Computed values

## CoNbSi2Zr [I-4m2]
WC results
net moment: 0.32 μB per atom